DFT results

According to PBEsol on HSE06 geometries, a Ga self-interstitial in GaN (q = +2, S = 1/2, approximately C_3v symmetry) has a summed spin population Σρ(Ga) of 0.44 electrons and a summed spin population Σρ(N) of 0.56 electrons.
At the DD-PBE0 on HSE06 geometries level, a Zn vacancy defect in InGaZnO4 [P2/m, no. 10] (row-wise ordering of Ga and Zn, pseudo-C1 defect with charge q = +1 and electron spin S = 1/2) (remark: the state is in doubt) shows a summed spin population Σρ(Ga) of 0.00 electrons, a summed spin population Σρ(In) of 0.01 electrons, a summed spin population Σρ(O) of 0.98 electrons and a summed spin population Σρ(Zn) of 0.01 electrons.
At the HSE level, a N interstitial in β-Ga2O3 [C2/m, no. 12] (defect charge 0, electron spin 1/2, point symmetry ~C1) shows a summed spin population Σρ(Ga) of 0.02 electrons, a summed spin population Σρ(N) of 0.67 electrons and a summed spin population Σρ(O) of 0.31 electrons.